Relaxed structures from a DFT study of Cu on Ga's site at the perfect basal screw dislocation in GaN (P63mc)

They can include metastable forms and reference structures, such as a clean host or a free molecule. Learned potentials proposed many of the starting structures, and made any amorphous part.

The defect in the dipole's cell (CuGa287N288, charge -1, net moment 1 μB), relaxed in r2SCAN:
576
Lattice="16.6421 -15.5336 1.5917 16.5744 15.5336 -1.592 0 0 12.7345" pbc="T T T"
N 23.266 7.443 -0.68
Ga 10.363 8.083 -0.632
N 12.205 7.446 -0.477
Ga 21.431 8.09 -0.512
N 21.434 10.045 -0.492
Ga 12.211 10.66 -0.49
N 21.426 4.877 -0.406
Ga 12.219 5.498 -0.42
N 17.736 7.458 -0.407
Ga 15.895 8.091 -0.4
N 15.898 10.04 -0.402
Ga 17.736 10.68 -0.395
Ga 21.406 2.922 -0.251
N 15.903 4.863 -0.315
Ga 17.74 5.507 -0.324
N 17.734 12.631 -0.32
Ga 15.892 13.266 -0.295
N 12.204 2.26 -0.186
N 17.724 2.274 -0.139
Ga 15.894 2.913 -0.148
N 15.929 -0.318 0.134
Ga 17.761 0.327 0.107
N 21.416 -0.324 0.17
Ga 12.242 0.315 0.18
N 3.861 2.274 0.211
Ga 29.724 2.898 0.224
N 17.77 -2.903 0.317
Ga 15.932 -2.269 0.296
Ga 23.234 0.329 0.25
N 12.246 -2.922 0.39
Ga 21.461 -2.27 0.398
N 10.431 -0.327 0.378
N 25.995 2.235 0.378
Ga 10.414 -2.272 0.535
Ga 23.308 -4.849 0.639
N 23.289 -2.907 0.596
Ga 7.609 2.902 0.562
N 7.613 4.85 0.609
N 10.404 -5.503 0.66
Ga 26.05 5.466 0.654
N 27.011 -5.504 0.93
Ga 6.7 -4.851 0.943
N 9.43 7.439 0.946
Ga 24.203 8.079 0.891
N 6.69 -2.894 0.968
Ga 27.021 -2.292 1.041
Ga 24.214 2.882 1.047
N 24.214 4.846 0.99
Ga 9.443 5.489 0.961
N 20.498 7.462 1.093
Ga 13.133 8.085 1.124
N 13.138 10.029 1.11
Ga 20.503 10.679 1.116
N 28.863 -2.938 1.205
Ga 4.853 -2.272 1.178
N 27.037 -0.397 1.18
N 9.393 2.244 1.242
N 13.146 4.857 1.196
Ga 20.501 5.51 1.188
N 14.974 7.45 1.192
Ga 18.66 8.095 1.178
N 18.662 10.046 1.188
Ga 14.972 10.676 1.192
Ga 6.645 0.349 1.321
N 18.662 4.872 1.273
Ga 14.981 5.501 1.263
N 14.977 12.623 1.281
Ga 18.656 13.268 1.28
N 4.839 -0.32 1.394
Ga 28.803 0.298 1.443
N 20.473 2.276 1.383
Ga 13.136 2.91 1.396
Ga 18.652 2.919 1.431
N 32.539 -0.318 1.462
Ga 1.146 0.328 1.486
N 14.968 2.269 1.459
N 14.995 -13.263 1.738
N 18.689 -0.313 1.724
Ga 15.003 0.321 1.708
Ga 20.524 0.336 1.735
Ga 18.678 -12.612 1.758
N 13.177 -0.325 1.787
N 28.795 2.25 1.805
Ga 4.794 2.926 1.842
N 18.699 -10.662 1.916
Ga 15.008 -10.037 1.931
N 15.009 -2.911 1.904
Ga 18.698 -2.263 1.899
N 24.239 -0.302 1.873
N 13.177 -10.682 2.004
Ga 20.535 -10.02 1.999
N 15.008 -8.083 1.997
Ga 18.697 -7.437 2.008
N 18.7 -5.487 1.995
Ga 15.01 -4.861 1.994
N 20.533 -2.898 1.998
Ga 13.172 -2.275 1.955
Ga 9.446 0.316 1.961
N 6.59 2.241 2.026
Ga 26.943 2.832 2.027
N 20.536 -8.073 2.092
Ga 13.165 -7.455 2.07
N 13.172 -5.503 2.08
Ga 20.543 -4.848 2.063
N 9.464 -8.102 2.247
N 9.463 -2.909 2.168
Ga 24.257 -2.217 2.181
N 26.987 4.822 2.205
Ga 6.664 5.491 2.19
Ga 24.236 -7.447 2.294
N 24.241 -5.498 2.254
Ga 9.472 -4.862 2.264
N 7.634 -5.495 2.512
Ga 26.077 -4.849 2.509
Ga 7.64 -2.259 2.549
N 23.266 7.447 2.502
N 26.065 -2.91 2.597
N 10.387 4.848 2.594
Ga 23.271 5.487 2.592
Ga 10.364 8.086 2.551
N 12.205 7.447 2.707
Ga 21.431 8.091 2.671
N 21.434 10.046 2.692
Ga 12.205 10.678 2.691
N 3.921 -2.902 2.769
Ga 29.776 -2.271 2.823
N 7.688 -0.314 2.76
Cu 26.075 0.327 2.812
N 23.214 2.264 2.758
Ga 10.377 2.905 2.831
N 21.426 4.878 2.778
Ga 12.219 5.499 2.764
N 17.736 7.458 2.777
Ga 15.896 8.092 2.784
N 15.899 10.04 2.782
Ga 17.736 10.681 2.788
Ga 21.415 2.923 2.935
N 15.903 4.864 2.869
Ga 17.74 5.507 2.859
N 17.735 12.631 2.864
Ga 15.893 13.269 2.889
N 29.792 -0.326 2.998
Ga 3.901 0.339 3.035
N 12.204 2.26 2.998
N 17.725 2.276 3.044
Ga 15.895 2.914 3.035
N 2.079 -0.315 3.051
Ga 31.605 0.323 3.07
N 17.757 -13.258 3.327
Ga 15.921 -12.62 3.341
N 15.931 -0.318 3.317
Ga 17.764 0.329 3.29
N 21.478 -0.304 3.368
Ga 12.242 0.315 3.363
Ga 23.332 0.359 3.395
N 3.861 2.275 3.394
Ga 29.734 2.91 3.397
N 15.939 -10.669 3.507
Ga 17.773 -10.025 3.513
N 17.771 -2.901 3.5
Ga 15.933 -2.268 3.479
N 21.464 -10.658 3.592
Ga 12.236 -10.052 3.618
N 17.773 -8.075 3.593
Ga 15.932 -7.444 3.587
N 15.936 -5.493 3.587
Ga 17.776 -4.851 3.578
N 12.246 -2.921 3.573
Ga 21.48 -2.252 3.582
N 10.431 -0.327 3.562
N 12.237 -8.092 3.668
Ga 21.469 -7.437 3.696
N 21.475 -5.486 3.67
Ga 12.244 -4.87 3.676
Ga 10.414 -2.272 3.718
N 25.978 2.299 3.662
Ga 7.609 2.902 3.745
Ga 10.396 -7.459 3.823
N 10.404 -5.503 3.842
Ga 23.316 -4.831 3.819
N 23.311 -2.88 3.78
N 7.613 4.851 3.792
Ga 26.048 5.475 3.832
N 23.304 -8.091 3.866
N 27.012 -5.501 4.113
Ga 6.7 -4.852 4.126
Ga 9.443 5.492 4.144
N 9.43 7.442 4.129
Ga 24.202 8.08 4.075
N 6.69 -2.895 4.151
Ga 27.017 -2.213 4.215
Ga 24.222 2.918 4.242
N 24.206 4.878 4.181
N 20.499 7.463 4.277
Ga 13.132 8.09 4.305
N 13.135 10.037 4.289
Ga 20.503 10.68 4.299
N 28.85 -2.914 4.384
Ga 4.853 -2.272 4.361
N 27.101 -0.292 4.429
N 9.392 2.245 4.425
N 13.146 4.857 4.38
Ga 14.981 5.503 4.446
Ga 20.502 5.512 4.371
N 14.972 7.453 4.375
Ga 18.66 8.095 4.362
N 18.662 10.046 4.371
Ga 14.971 10.679 4.374
Ga 6.645 0.349 4.504
N 18.662 4.873 4.457
N 14.974 12.626 4.464
Ga 18.656 13.269 4.464
N 4.839 -0.32 4.577
N 32.54 -0.315 4.647
Ga 28.87 0.332 4.619
N 14.968 2.269 4.641
N 20.474 2.281 4.566
Ga 13.136 2.911 4.58
Ga 18.652 2.921 4.613
Ga 1.148 0.329 4.669
N 15.001 -13.261 4.919
Ga 18.679 -12.611 4.94
N 18.698 -0.312 4.903
Ga 15.003 0.321 4.891
Ga 20.534 0.342 4.908
N 13.177 -0.325 4.97
N 28.826 2.281 4.992
Ga 4.794 2.926 5.025
N 18.7 -10.661 5.098
Ga 15.012 -10.032 5.111
N 15.01 -2.91 5.087
Ga 13.172 -2.275 5.138
Ga 18.702 -2.262 5.08
Ga 9.446 0.316 5.144
N 13.18 -10.672 5.185
Ga 20.535 -10.019 5.181
N 15.01 -8.08 5.18
Ga 13.167 -7.452 5.249
Ga 18.698 -7.436 5.19
N 18.703 -5.486 5.177
Ga 15.011 -4.86 5.176
Ga 20.545 -4.847 5.244
N 20.539 -2.896 5.175
N 24.305 -0.304 5.18
N 6.59 2.241 5.209
Ga 26.989 2.93 5.179
N 20.537 -8.071 5.273
N 13.173 -5.5 5.261
N 9.464 -8.093 5.429
N 24.245 -5.488 5.436
Ga 9.472 -4.861 5.447
N 9.463 -2.909 5.351
Ga 24.257 -2.241 5.387
N 27.001 4.877 5.397
Ga 6.664 5.491 5.372
Ga 24.237 -7.44 5.476
N 7.633 -5.494 5.696
Ga 26.084 -4.838 5.685
Ga 7.64 -2.259 5.732
N 23.265 7.454 5.692
Ga 10.363 8.089 5.733
N 26.078 -2.892 5.772
N 10.388 4.848 5.776
Ga 23.269 5.498 5.78
N 7.688 -0.314 5.943
N 23.2 2.254 5.949
Ga 12.218 5.501 5.947
N 12.204 7.45 5.889
Ga 21.429 8.094 5.855
N 21.433 10.048 5.875
Ga 12.207 10.676 5.875
N 3.921 -2.901 5.953
Ga 29.774 -2.263 6.002
Ga 26.072 0.342 5.963
Ga 10.377 2.906 6.014
N 21.425 4.882 5.965
Ga 17.74 5.509 6.042
N 17.735 7.459 5.96
Ga 15.895 8.093 5.967
N 15.898 10.042 5.965
Ga 17.736 10.681 5.972
N 17.734 12.632 6.048
Ga 21.407 2.928 6.122
N 15.903 4.865 6.052
Ga 15.892 13.268 6.073
N 2.079 -0.315 6.237
N 29.806 -0.318 6.196
Ga 3.901 0.339 6.219
N 12.203 2.26 6.181
N 17.724 2.276 6.226
Ga 15.894 2.915 6.218
Ga 31.617 0.326 6.263
N 17.759 -13.257 6.51
Ga 15.924 -12.617 6.523
N 15.932 -0.318 6.498
Ga 12.241 0.315 6.546
Ga 17.765 0.328 6.469
N 21.451 -0.315 6.556
Ga 23.265 0.354 6.619
N 3.861 2.275 6.577
Ga 29.75 2.917 6.584
N 15.94 -10.666 6.69
Ga 17.774 -10.024 6.695
N 17.772 -2.901 6.68
Ga 15.934 -2.268 6.661
N 10.43 -0.327 6.745
N 21.464 -10.657 6.774
Ga 12.255 -10.031 6.803
N 17.774 -8.074 6.775
Ga 15.933 -7.442 6.77
N 15.937 -5.492 6.77
Ga 17.777 -4.852 6.76
N 12.246 -2.92 6.756
Ga 21.47 -2.264 6.768
N 26.003 2.26 6.767
N 12.244 -8.078 6.852
Ga 21.468 -7.439 6.879
N 21.472 -5.488 6.853
Ga 12.245 -4.869 6.859
Ga 10.414 -2.272 6.901
Ga 7.609 2.902 6.928
N 23.304 -8.09 7.047
Ga 10.398 -7.456 7.005
N 10.405 -5.5 7.026
Ga 23.313 -4.841 7.006
N 23.303 -2.891 6.971
N 7.612 4.851 6.974
Ga 26.05 5.496 7.018
N 27.011 -5.495 7.294
Ga 6.7 -4.85 7.309
N 6.69 -2.893 7.335
Ga 9.443 5.49 7.327
N 9.43 7.44 7.31
Ga 24.2 8.088 7.261
Ga 27.018 -2.252 7.411
Ga 24.222 2.905 7.415
N 24.218 4.862 7.361
Ga 4.853 -2.272 7.545
N 20.497 7.464 7.462
Ga 13.132 8.089 7.488
Ga 18.659 8.096 7.546
N 13.135 10.035 7.473
Ga 20.502 10.68 7.484
N 28.852 -2.914 7.568
N 27.038 -0.313 7.583
N 9.392 2.245 7.608
N 13.145 4.857 7.562
N 18.661 4.874 7.64
Ga 14.98 5.503 7.629
Ga 20.499 5.513 7.556
N 14.972 7.453 7.559
N 18.662 10.047 7.555
Ga 14.971 10.678 7.558
N 14.972 12.626 7.648
Ga 18.656 13.268 7.648
Ga 6.645 0.349 7.688
N 4.838 -0.32 7.762
N 32.543 -0.317 7.838
Ga 28.846 0.321 7.791
N 14.967 2.269 7.824
N 20.467 2.278 7.751
Ga 13.135 2.911 7.762
Ga 18.647 2.922 7.797
Ga 1.15 0.329 7.857
N 15.012 -13.259 8.106
Ga 18.679 -12.612 8.124
N 18.686 -0.314 8.087
Ga 15.002 0.32 8.072
Ga 20.515 0.34 8.098
N 13.176 -0.325 8.152
N 28.817 2.268 8.165
Ga 4.793 2.925 8.209
N 18.699 -10.661 8.282
Ga 15.018 -10.03 8.297
N 15.01 -2.91 8.269
Ga 13.172 -2.275 8.321
Ga 18.696 -2.264 8.264
Ga 9.446 0.316 8.328
Ga 26.985 2.909 8.345
N 13.186 -10.667 8.372
Ga 20.535 -10.021 8.365
N 15.012 -8.078 8.364
Ga 13.17 -7.448 8.436
Ga 18.697 -7.438 8.374
N 13.174 -5.498 8.446
N 18.7 -5.488 8.361
Ga 15.012 -4.859 8.36
Ga 20.542 -4.852 8.428
N 20.531 -2.902 8.36
N 24.29 -0.308 8.367
N 6.59 2.241 8.392
N 20.536 -8.073 8.456
N 9.464 -2.907 8.535
N 9.462 -8.082 8.615
N 24.242 -5.495 8.622
Ga 9.473 -4.859 8.631
Ga 24.249 -2.25 8.576
N 26.997 4.857 8.569
Ga 6.663 5.488 8.556
Ga 24.236 -7.447 8.66
N 7.633 -5.489 8.881
Ga 26.08 -4.85 8.873
Ga 7.64 -2.258 8.916
N 23.266 7.447 8.873
Ga 10.364 8.082 8.917
N 26.07 -2.904 8.961
N 10.387 4.847 8.96
Ga 23.271 5.489 8.961
Ga 21.43 8.092 9.039
N 3.921 -2.901 9.137
N 7.688 -0.314 9.127
N 23.198 2.246 9.125
N 21.426 4.879 9.146
Ga 12.219 5.498 9.13
N 12.205 7.446 9.072
N 17.735 7.459 9.144
N 15.898 10.041 9.148
N 21.434 10.046 9.059
Ga 12.206 10.67 9.06
Ga 29.772 -2.268 9.19
Ga 26.049 0.321 9.184
Ga 10.377 2.905 9.198
N 15.902 4.864 9.235
Ga 17.738 5.509 9.226
Ga 15.895 8.092 9.151
Ga 17.735 10.681 9.156
N 17.733 12.632 9.231
Ga 21.405 2.925 9.303
Ga 15.891 13.268 9.257
N 2.079 -0.316 9.422
N 29.781 -0.321 9.371
Ga 3.901 0.339 9.404
Ga 31.603 0.322 9.445
N 12.204 2.26 9.365
N 17.721 2.275 9.41
Ga 15.891 2.914 9.402
N 17.762 -13.258 9.696
Ga 15.928 -12.618 9.712
N 15.925 -0.319 9.681
N 21.44 -0.319 9.736
Ga 12.242 0.314 9.73
Ga 17.755 0.328 9.653
Ga 15.931 -2.269 9.845
Ga 23.255 0.345 9.816
N 3.861 2.274 9.763
Ga 29.739 2.908 9.768
N 15.942 -10.667 9.876
Ga 17.775 -10.025 9.881
Ga 17.775 -4.854 9.944
N 12.247 -2.92 9.941
N 17.768 -2.904 9.864
N 10.431 -0.327 9.929
N 25.998 2.25 9.929
N 21.463 -10.659 9.958
Ga 12.253 -10.035 9.986
N 12.241 -8.082 10.036
N 17.774 -8.075 9.96
Ga 15.933 -7.443 9.956
N 15.935 -5.493 9.954
N 21.468 -5.493 10.037
Ga 12.245 -4.868 10.044
Ga 21.462 -2.269 9.952
Ga 21.466 -7.443 10.063
Ga 10.414 -2.272 10.085
Ga 7.609 2.901 10.112
N 23.302 -8.095 10.23
Ga 10.399 -7.452 10.192
N 10.405 -5.498 10.211
Ga 23.308 -4.849 10.191
N 23.293 -2.9 10.152
N 7.612 4.85 10.159
Ga 26.05 5.484 10.2
Ga 24.201 8.083 10.443
N 27.012 -5.505 10.477
Ga 6.7 -4.849 10.494
N 6.69 -2.893 10.519
N 24.217 4.853 10.542
Ga 9.443 5.488 10.511
N 9.43 7.438 10.496
Ga 27.014 -2.265 10.604
Ga 24.214 2.897 10.598
N 20.498 7.462 10.645
Ga 4.853 -2.271 10.729
N 13.145 4.857 10.747
Ga 20.5 5.511 10.739
N 14.974 7.451 10.743
Ga 13.133 8.084 10.672
Ga 18.659 8.095 10.729
N 13.137 10.028 10.655
N 18.662 10.046 10.738
Ga 14.971 10.676 10.742
Ga 20.503 10.679 10.667
N 28.851 -2.92 10.754
N 27.025 -0.327 10.768
N 9.392 2.245 10.792
N 18.661 4.873 10.823
Ga 14.981 5.501 10.814
N 14.974 12.623 10.831
Ga 18.656 13.268 10.831
N 4.839 -0.32 10.946
Ga 6.645 0.349 10.872
N 20.464 2.276 10.932
Ga 13.135 2.91 10.947
N 32.535 -0.317 11.018
Ga 1.144 0.328 11.039
Ga 28.832 0.311 10.983
N 14.968 2.269 11.009
Ga 18.646 2.921 10.98
N 15.003 -13.262 11.288
Ga 18.679 -12.612 11.311
N 13.176 -0.325 11.337
N 18.674 -0.317 11.268
Ga 15.002 0.32 11.258
Ga 20.501 0.337 11.279
N 28.807 2.259 11.348
Ga 18.692 -2.266 11.448
Ga 4.794 2.925 11.394
N 18.699 -10.662 11.467
Ga 15.014 -10.033 11.482
Ga 20.535 -10.022 11.55
N 15.01 -8.081 11.548
N 18.697 -5.49 11.545
Ga 15.011 -4.861 11.545
N 15.01 -2.91 11.454
N 20.525 -2.907 11.542
Ga 13.172 -2.275 11.506
N 24.276 -0.317 11.526
Ga 9.446 0.316 11.511
Ga 26.975 2.894 11.533
N 13.181 -10.675 11.554
N 20.535 -8.075 11.641
Ga 13.168 -7.451 11.621
Ga 18.696 -7.439 11.559
N 13.173 -5.501 11.631
Ga 20.539 -4.855 11.613
N 6.59 2.241 11.577
N 9.463 -2.908 11.719
Ga 6.663 5.488 11.741
N 9.463 -8.092 11.797
Ga 24.234 -7.453 11.844
N 24.238 -5.505 11.804
Ga 9.472 -4.861 11.816
Ga 24.241 -2.257 11.756
N 26.993 4.846 11.75
N 7.633 -5.493 12.064
Ga 26.075 -4.864 12.055
N 26.059 -2.926 12.139
Ga 7.641 -2.258 12.1
N 10.387 4.847 12.145
Ga 23.273 5.484 12.145
N 3.921 -2.901 12.32
N 7.689 -0.314 12.311
N 23.196 2.241 12.301
Ga 29.772 -2.271 12.378
Ga 26.03 0.293 12.406
Ga 10.378 2.905 12.382
N 2.079 -0.316 12.603
N 29.778 -0.326 12.556
Ga 3.901 0.339 12.586
Ga 31.595 0.321 12.629
N 17.756 -13.259 12.88
Ga 15.92 -12.621 12.896
N 15.938 -10.67 13.06
N 21.463 -10.659 13.143
Ga 17.772 -10.026 13.065
N 17.773 -8.076 13.145
Ga 15.931 -7.445 13.14
N 15.935 -5.494 13.139
Ga 17.775 -4.853 13.129
Ga 12.248 -10.044 13.17
N 12.24 -8.089 13.219
Ga 21.466 -7.442 13.248
N 21.466 -5.493 13.222
Ga 12.244 -4.871 13.228
N 23.302 -8.095 13.417
Ga 10.397 -7.46 13.376
